Computed values

Calculations on Ru₃ZrSi₂ (P3̄m1, no. 164) with HSE06 hybrid DFT (remark: doubtful: it includes the strain energy of another functional's geometry) yield a RuSi–RuZr mixing energy (Pm3̄m endmembers as reference) of -63.20 meV per atom.